ZrS₂ in P-3m1, (10-10) face, 1T, 15.9 Å slab relaxed in the 1×1 in-plane cell, split between atomic planes 1.06 Å apart, S on both outer faces by r²SCAN+rVV10 (remark: may be a surface state) => E_vac − E_HOMO 6.73 eV